Calculated properties

crystal  system  functional  remark  ¹⁷O C_Q [MHz]  EFG asymmetry parameter η
amorphous form of InGaZnO4  O atom (neighbours Ga at 1.89 Å (which has 4 O), In at 2.05 Å (5 O), In at 2.22 Å (5 O); 1.94 Å from the defect) at an O vacancy holding one H (charge -1; as H on metal; the missing O was bonded to 2 In and 1 Ga; nearest metals Ga at 2.1 Å, Ga at 2.3 Å, In at 2.6 Å, In at 2.8 Å and In at 3.5 Å)  LAK on r²SCAN geometries  such values missed their lab check; a learned potential made the glass; it may ionize in a larger cell; metals trap two of the electrons, and in HSE06 such forms are almost never as stable as charge +1  4.41  0.29